HSE06 run on Zn4Te3Se in P-43m, #215, Se vacancy (VSe) finished: transition level (+2/0) above E_v = 1.10 eV, transition level (+2/0) below E_c = 0.98 eV
r²SCAN run on c-indium oxide, F-C pair (FO–CO) (remark: C_O–F_O(+7) may not be converged; the host may rearrange around C_O–F_O(+5); C_O–F_O(+5) may not be converged) finished: transition level (+7/+5) above E_v = 0.12 eV
HSE06 run on Rb2YScTe4 in P2/m, Mn on Sc's site finished: acceptor level (0/−1) above E_v = 0.20 eV, acceptor level (0/−1) below E_c = 1.56 eV
HSE06 run on BiCuO2 in P21/m, #11, O vacancy (VO), Wyck. 2e, frac. coords [0.8, 0.25, 0.92] (remark: further charges may be stable) finished: transition level (+2/0) above E_v = 0.72 eV, transition level (+2/0) below E_c = 1.11 eV
HSE06 run on MgCd2ZnO4 in Imma, #74, In at the Cd position (InCd), at (0, 0, 0), Wyckoff 4a (remark: further charges may be stable) finished: donor level (+1/0) above E_v = 1.92 eV, donor level (+1/0) below E_c = 0.00 eV
r2SCAN with HSE06 band edges run on AgZn2AlS4 in I-42m, #121, Li at the Zn position (LiZn) finished: acceptor level (0/−1) above E_v = 0.70 eV, acceptor level (0/−1) below E_c = 2.39 eV
r2SCAN with HSE06 band edges run on OsSbSe in P21/c, #14, Se vacancy (VSe) (remark: further charges may be stable) finished: double acceptor level (−1/−2) above E_v = 0.97 eV, double acceptor level (−1/−2) below E_c = 0.82 eV
r²SCAN run on wurtzite gallium nitride, Zn-Ca pair (ZnGa–CaGa) finished: double acceptor level (−1/−2) above E_v = 0.97 eV
HSE06 run on C in Fd-3m, Mg on C's site next to S on C's site finished: double donor level (+2/+1) above E_v = 0.32 eV, double donor level (+2/+1) below E_c = 4.99 eV, donor level (+1/0) above E_v = 1.05 eV, donor level (+1/0) below E_c = 4.26 eV, transition level (0/−2) above E_v = 5.24 eV, transition level (0/−2) below E_c = 0.06 eV
HSE06 run on wurtzite aluminum nitride in P63mc, #186, Mn at the Al position (MnAl) finished: double donor level (+2/+1) above E_v = 0.71 eV, double donor level (+2/+1) below E_c = 4.89 eV, donor level (+1/0) above E_v = 1.32 eV, donor level (+1/0) below E_c = 4.28 eV, acceptor level (0/−1) above E_v = 2.30 eV, acceptor level (0/−1) below E_c = 3.30 eV [measured: AlN (P63mc): defect level above the valence band = 2.6 eV (for Mn, deep acceptor, photoionization absorption bands)]
HSE06 run on Mg6GeO8 in Fm-3m, Li on Mg's site (remark: further charges may be stable) finished: acceptor level (0/−1) above E_v = 0.86 eV, acceptor level (0/−1) below E_c = 5.33 eV
HSE06 run on Ba3ZnON2 in P4/mmm, #123, antisite Ba on the Zn sublattice (BaZn) finished: donor level (+1/0) above E_v = 0.50 eV, donor level (+1/0) below E_c = 0.79 eV